Computed values

| Compound | Space group | Functional | Remark | Heat of formation [eV per atom] | measured |
|---|---|---|---|---|---|
| Zr3ON | R32 | HSE06 | doubtful: it includes the strain energy of another functional's geometry | -1.88 | - |
| L12 NiPt3 | Pm-3m | LDA | - | -0.05 | - |
| ordered TaAs0.25P1.75 | P1, #1 | HSE06 | - | -0.79 | - |
| WPt | P4/nmm | rSCAN | - | -0.18 | - |
| In2Ga2As3P | C2 | SCAN+rVV10 | - | -0.33 | - |
| bismuthinite (Bi2S3) | Pnma | vdW-DF-cx | doubtful: it includes the strain energy of another functional's geometry | -0.50 | formation enthalpy = -143.1 kJ/mol (orthorhombic, 298 K) |
| CsRbThBaS4 | P2/m | r2SCAN | - | -2.09 | - |
| Lu3ScS3O4 | Amm2, #38 | PBEsol | - | -2.88 | - |
| ScHfN | P-6m2, #187 | MS1 | - | -1.23 | - |
| Pt8Cu2ZnHg | I4/mmm | vdW-DF2 | - | -0.06 | - |
| ordered SiSe1.5S0.5 | C2, #5 | r2SCAN | - | -0.56 | - |
| ordered Hf0.25Zr0.75N | Pm-3m, #221 | HSE06 | doubtful: it includes the strain energy of another functional's geometry | -1.83 | - |